When Fe(OH)Cl (C2/m) is calculated with r2SCAN+rVV10, the density is 3.44 g/cm³, the energy above competing phases is 16 meV/atom and the cohesive energy is 4.05 eV/atom.